Calculations on the reaction Ru(C2H5)Cp(CO)2(g) + 19/2 O2(g) → Ru(s) + 7 CO2(g) + 2 CO(g) + 5 H2O(g) with r2SCAN+rVV10//rev-vdW-DF2 (remark: this method missed its lab check, putting depositions too far uphill) yield a reaction energy (electronic) of -37.32 eV, a Gibbs free energy change at 200 °C for gaseous reactants and products each at 1 bar of -39.35 eV, a Gibbs free energy change at 300 °C for gaseous reactants and products each at 1 bar of -39.80 eV and a Gibbs free energy change at 400 °C for gaseous reactants and products each at 1 bar of -40.25 eV.
With RPBE//rev-vdW-DF2, we obtain for Mo(s) formation from Mo(PF3)6(g) and 6 (CH3)2NNH2(g) with 12 HCN(g), 6 PH3(g) and 18 HF(g) as by-products (remark: this method missed its lab check, putting depositions too far uphill) a reaction energy (electronic) of 22.87 eV, a Gibbs free energy change at 200 °C for gaseous reactants and products each at 1 bar of -1.89 eV, a Gibbs free energy change at 300 °C for gaseous reactants and products each at 1 bar of -6.33 eV and a Gibbs free energy change at 400 °C for gaseous reactants and products each at 1 bar of -10.77 eV.
With r2SCAN+rVV10//rev-vdW-DF2, we obtain for the process Ir(CH2CHCH2)3(gas) + 51/2 O3(gas) → Ir(solid) + 9 CO2(gas) + 51/2 O2(gas) + 15/2 H2O(gas) (remark: this method missed its lab check, putting depositions too far uphill) a reaction energy (electronic) of -100.27 eV, a Gibbs free energy change at 200 °C for gaseous reactants and products each at 1 bar of -110.50 eV, a Gibbs free energy change at 300 °C for gaseous reactants and products each at 1 bar of -112.73 eV and a Gibbs free energy change at 400 °C for gaseous reactants and products each at 1 bar of -114.90 eV.
With r2SCAN+rVV10//rev-vdW-DF2, we obtain for the reaction MoOCl4(g) + 6 SiHCl3(g) + H2(g) → MoSi2(s) + 4 SiCl4(g) + 6 HCl(g) + H2O(g) (remark: this method missed its lab check, putting depositions too far uphill) a reaction energy (electronic) of 0.77 eV, a Gibbs free energy change at 200 °C for gaseous reactants and products each at 1 bar of -0.65 eV, a Gibbs free energy change at 300 °C for gaseous reactants and products each at 1 bar of -0.96 eV and a Gibbs free energy change at 400 °C for gaseous reactants and products each at 1 bar of -1.26 eV.
Calculations on the reaction Rh(s) + RhF6(g) → 2 RhF3(s) with r2SCAN+rVV10//rev-vdW-DF2 (remark: this method missed its lab check, putting depositions too far uphill) yield a reaction energy (electronic) of -5.12 eV, a Gibbs free energy change at 200 °C for gaseous reactants and products each at 1 bar of -3.97 eV, a Gibbs free energy change at 300 °C for gaseous reactants and products each at 1 bar of -3.75 eV and a Gibbs free energy change at 400 °C for gaseous reactants and products each at 1 bar of -3.53 eV.
Calculations on the net ALD reaction CoH(PF3)4(g) + 1/3 Si3H8(g) → CoSi(s) + 11/6 H2(g) + 4 PF3(g) with RPBE//rev-vdW-DF2 (remark: this method missed its lab check, putting depositions too far uphill) yield a reaction energy (electronic) of 0.26 eV, a Gibbs free energy change at 200 °C for gaseous reactants and products each at 1 bar of -3.12 eV, a Gibbs free energy change at 300 °C for gaseous reactants and products each at 1 bar of -3.76 eV and a Gibbs free energy change at 400 °C for gaseous reactants and products each at 1 bar of -4.38 eV.
Calculations on the reaction IrCl(CO)3(g) + SiHCl3(g) + 3/2 H2(g) → IrSi(s) + 3 CO(g) + 4 HCl(g) with rev-vdW-DF2 (remark: this method missed its lab check, putting depositions too far uphill) yield a reaction energy (electronic) of 2.83 eV, a Gibbs free energy change at 200 °C for gaseous reactants and products each at 1 bar of 0.37 eV, a Gibbs free energy change at 300 °C for gaseous reactants and products each at 1 bar of -0.11 eV and a Gibbs free energy change at 400 °C for gaseous reactants and products each at 1 bar of -0.58 eV.
With r2SCAN+rVV10//rev-vdW-DF2, we obtain for the reaction 5/13 Al3Ta(s) + AlH(CH3)2(g) → 7/13 Al4C3(s) + 5/13 TaC(s) + 7/2 H2(g) (remark: this method missed its lab check, putting depositions too far uphill) a reaction energy (electronic) of -0.48 eV, a Gibbs free energy change at 200 °C for gaseous reactants and products each at 1 bar of -1.92 eV, a Gibbs free energy change at 300 °C for gaseous reactants and products each at 1 bar of -2.11 eV and a Gibbs free energy change at 400 °C for gaseous reactants and products each at 1 bar of -2.31 eV.
Calculations on the reaction NiCp2(g) + 3 SiH2I2(g) → NiSi2(s) + SiI2(g) + 5 C2H2(g) + 2 H2(g) + 2 HI(g) + 2 I(g) with RPBE//rev-vdW-DF2 (remark: this method missed its lab check, putting depositions too far uphill) yield a reaction energy (electronic) of 13.49 eV, a Gibbs free energy change at 200 °C for gaseous reactants and products each at 1 bar of 7.61 eV, a Gibbs free energy change at 300 °C for gaseous reactants and products each at 1 bar of 6.50 eV and a Gibbs free energy change at 400 °C for gaseous reactants and products each at 1 bar of 5.39 eV.
With optB88-vdW//rev-vdW-DF2, we obtain for the reaction Rh(C2H4)2Cp(g) + 9 O2(g) → Rh(s) + 9 CO2(g) + 13/2 H2(g) (remark: this method missed its lab check, putting depositions too far uphill) a reaction energy (electronic) of -36.44 eV, a Gibbs free energy change at 200 °C for gaseous reactants and products each at 1 bar of -40.11 eV, a Gibbs free energy change at 300 °C for gaseous reactants and products each at 1 bar of -40.69 eV and a Gibbs free energy change at 400 °C for gaseous reactants and products each at 1 bar of -41.30 eV.
With r2SCAN+rVV10//rev-vdW-DF2, we obtain for the reaction Rh(acac)(cod)(g) → Rh(s) + 29/4 C(s) + CO2(g) + 19/4 CH4(g) (acac: acetylacetonate, cod: 1,5-cyclooctadiene) (remark: this method missed its lab check, putting depositions too far uphill) a reaction energy (electronic) of -4.42 eV, a Gibbs free energy change at 200 °C for gaseous reactants and products each at 1 bar of -7.87 eV, a Gibbs free energy change at 300 °C for gaseous reactants and products each at 1 bar of -8.51 eV and a Gibbs free energy change at 400 °C for gaseous reactants and products each at 1 bar of -9.14 eV.
With RPBE//rev-vdW-DF2, we obtain for the reaction Ta(N(CH3)2)5(g) + 2 SiHCl3(g) → TaSi2(s) + 5 HCN(g) + 1/2 H2(g) + 5 CH4(g) + 6 HCl(g) (remark: this method missed its lab check, putting depositions too far uphill) a reaction energy (electronic) of 7.50 eV, a Gibbs free energy change at 200 °C for gaseous reactants and products each at 1 bar of -3.17 eV, a Gibbs free energy change at 300 °C for gaseous reactants and products each at 1 bar of -5.12 eV and a Gibbs free energy change at 400 °C for gaseous reactants and products each at 1 bar of -7.06 eV.
With optB88-vdW//rev-vdW-DF2, we obtain for the reaction Cu(hfac)2(g) + 3 Al(CH3)3(g) → CuAl(s) + 2 Al(hfac)(CH3)2(g) + 5 CH3(g) (hfac: hexafluoroacetylacetonate) (remark: this method missed its lab check, putting depositions too far uphill) a reaction energy (electronic) of 3.53 eV, a Gibbs free energy change at 200 °C for gaseous reactants and products each at 1 bar of 1.37 eV, a Gibbs free energy change at 300 °C for gaseous reactants and products each at 1 bar of 0.99 eV and a Gibbs free energy change at 400 °C for gaseous reactants and products each at 1 bar of 0.62 eV.
Calculations on the reaction 3 RhCp(CO)2(g) + 4 SiH3N(CH3)2(g) → Rh3Si4(s) + 3 CpH(g) + 4 CH3NCH2(g) + 6 CO(g) + 13/2 H2(g) with RPBE//rev-vdW-DF2 (remark: this method missed its lab check, putting depositions too far uphill) yield a reaction energy (electronic) of 3.97 eV, a Gibbs free energy change at 200 °C for gaseous reactants and products each at 1 bar of -4.75 eV, a Gibbs free energy change at 300 °C for gaseous reactants and products each at 1 bar of -6.34 eV and a Gibbs free energy change at 400 °C for gaseous reactants and products each at 1 bar of -7.93 eV.
Calculations on the reaction Ti(N(CH3)2)3Cp(g) + 3 Al(CH3)3(g) → Al3Ti(s) + 3 CH3NCH2(g) + 7 C2H4(g) + 7/2 H2(g) with optB88-vdW//rev-vdW-DF2 (remark: this method missed its lab check, putting depositions too far uphill) yield a reaction energy (electronic) of 9.23 eV, a Gibbs free energy change at 200 °C for gaseous reactants and products each at 1 bar of 2.69 eV, a Gibbs free energy change at 300 °C for gaseous reactants and products each at 1 bar of 1.51 eV and a Gibbs free energy change at 400 °C for gaseous reactants and products each at 1 bar of 0.34 eV.
With RPBE//rev-vdW-DF2, we obtain for the reaction Co(CO)3(NO)(g) + 2/3 Si3H8(g) → CoSi2(s) + 3 CO(g) + 1/6 H2(g) + NH3(g) + H2O(g) (remark: this method missed its lab check, putting depositions too far uphill) a reaction energy (electronic) of -1.96 eV, a Gibbs free energy change at 200 °C for gaseous reactants and products each at 1 bar of -3.78 eV, a Gibbs free energy change at 300 °C for gaseous reactants and products each at 1 bar of -4.20 eV and a Gibbs free energy change at 400 °C for gaseous reactants and products each at 1 bar of -4.61 eV.